Calculated properties

r²SCAN+rVV10 predicts that the reaction Hf* + TMEDA(g) → Hf(TMEDA)* (TMEDA = tetramethylethylenediamine) at a top Hf atom (originally bonded to 6 F) on HfF₄ in the amorphous phase (periodic surface cell, 1.39 nm² in area) (remark: not checked against measurements; one site of one small amorphous model) has an energy of reaction for ligand uptake of -2.40 eV.